Crystal & Symmetry & Case & Method & Volume [Å³ per atom] \\
\hline
Zr2CoNi & P21/m & - & HISS & 16.0 \\
CaLuS2 & P63/mmc & - & PET-OMAD-S (machine-learned potential) & 20.4 \\
PdNi2Tl & P4/mmm & - & MACE-MPA-0 (machine-learned potential) & 14.9 \\
GaBNSb & P3m1 & (0001)-plane biaxial strain: +1.2% & PBEsol & 15.2 \\
NiBi$_2$ & C2/m & - & rev-vdW-DF2 & 25.0 \\
ordered Sn$_{0.75}$Ge$_{0.25}$O$_2$ & R$\bar{3}$ & - & r²SCAN & 10.4 \\
KBrCl$_2$ & R$\bar{3}$m & - & LDA & 36.2 \\
W5Nb3 & Pm & - & PBEsol & 16.6 \\